formula; symmetry; case; theory; result
orthorhombic HfSnZnN; Cmcm; -; DFT-PBEsol; "near-Fermi-level density of states (DOS, window half-width ≈ 0.4 eV) 0.275 states/eV per atom; Hill-averaged shear modulus GH 24.65 GPa; VRH Young's modulus 65.45 GPa; maximum phonon frequency at Γ (simulation cell) 561.6 1/cm; Voigt-Reuss-Hill Poisson ratio ν_VRH 0.327; longitudinal sound speed in the polycrystalline material 3.325 km s⁻¹"
Mg2ScAu4Al; R-3m; -; DFT-r2SCAN; near-Fermi-level density of states (DOS, window half-width ≈ 0.4 eV) 0.355 states/eV per atom
cubic Nb3Mo; Fm-3m; neutral missing Nb atom (next to 8 Nb), periodic cell with 32 atoms; MS-B86bl; near-Fermi-level density of states (DOS, window half-width ≈ 0.4 eV) 1.073 states/eV per atom
HfCu8In3; Cm; Sn substituting for In (next to 12 Cu, 3 Hf and 1 In), 1 in 9; DFT-HSE06; near-Fermi-level density of states (DOS, window half-width ≈ 0.4 eV) 0.246 states/eV per atom
orthorhombic Hf2Zr2Al3; Cmmm; neutral C interstitial defect, periodic cell with 28 atoms; DFT (LDA); near-Fermi-level density of states (DOS, window half-width ≈ 0.4 eV) 0.618 states/eV per atom
rhombohedral Mn3FeS6; R-3; Ti at the Mn position (site 1 of 2), 1/9 substitution; BEEF-vdW; "near-Fermi-level density of states (DOS, window half-width ≈ 0.4 eV) 0.597 states/eV per atom; spin polarization near EF -22.63 %; total spin magnetic moment of the cell 20.73 Bohr magnetons; largest atomic spin magnetic moment 2.567 Bohr magnetons"
trigonal SrLaAg2Ge2; P-3m1; neutral interstitial La, periodic cell with 24 atoms; DFT-r2SCAN; near-Fermi-level density of states (DOS, window half-width ≈ 0.4 eV) 0.221 states/eV per atom
tetragonal TiNb2Pt; P4_2/mmc; Fe at the Pt position, 1/8 substitution; DFT-HSE06; near-Fermi-level density of states (DOS, window half-width ≈ 0.4 eV) 0.487 states/eV per atom
triclinic Ta3Mo; P-1; neutral Ta on the Mo site, periodic cell with 32 atoms; DFT-r2SCAN; near-Fermi-level density of states (DOS, window half-width ≈ 0.4 eV) 1.027 states/eV per atom
NbSiSe; P4/nmm; neutral Nb vacancy, 48-atom cell; DFT (LDA); near-Fermi-level density of states (DOS, window half-width ≈ 0.4 eV) 0.401 states/eV per atom
tetragonal Sc3PtNi2; P4/mmm; Lu at the Sc position (8-fold site), 1/12 substitution; DFT-r2SCAN; near-Fermi-level density of states (DOS, window half-width ≈ 0.4 eV) 0.616 states/eV per atom
hexagonal InSnSb; P6_3mc; Mg at the In position, x_Mg = 25%; DFT-PBEsol; near-Fermi-level density of states (DOS, window half-width ≈ 0.4 eV) 0.367 states/eV per atom